Computed values

Task: estimate the r2SCAN+rVV10 result for NiPdTe$_{4}$ in P2/m.
Answer: real part of the relative permittivity at 633 nm -18 and imaginary dielectric function ε$_{2}$(633 nm) 21

Task: estimate the r2SCAN+U result for Ca2NbMoO6 in P21/c.
Answer: mean Mo spin moment together with the spin it induces in its surroundings 3 Bohr magnetons

Task: estimate the HSE06 result for RbNaLiBi in R3m.
Answer: computed E$_{gap}$ 0.23 eV

Task: estimate the r2SCAN+U result for Sr$_{2}$Cu$_{2}$TeO$_{6}$Br$_{2}$ in P2$_{1}$/c.
Answer: formation energy from the elements -1.78 eV per atom